Calculations on the Fe₄Pt₅(301) surface in I4/mmm with the study of adsorption in BEEF-vdW (on RPBE's structures) yield a spread of the adsorption energy of O over BEEF-vdW's ensemble of 0.19 eV, a spread of the adsorption energy of CO over BEEF-vdW's ensemble of 0.17 eV and a spread of the adsorption energy of O less that of CO over BEEF-vdW's ensemble of 0.26 eV. Calculations on the Hf₂Si₃S(010) surface in Cmcm (slab: large) with the study of adsorption in BEEF-vdW (on RPBE's structures) yield a spread of the adsorption energy of O over BEEF-vdW's ensemble of 0.31 eV. With the study of adsorption in BEEF-vdW (on RPBE's structures), we obtain for the RbZr₂OTe₂(001) surface in P4/mmm a spread of the adsorption energy of O over BEEF-vdW's ensemble of 0.28 eV, a spread of the adsorption energy of H2O over BEEF-vdW's ensemble of 0.16 eV and a spread of the adsorption energy of O less that of H2O over BEEF-vdW's ensemble of 0.25 eV. With the study of adsorption in BEEF-vdW (on RPBE's structures), we obtain for the (0001) surface of Hf2Zr2Hg2C3 in R-3m a spread of the adsorption energy of O over BEEF-vdW's ensemble of 0.21 eV.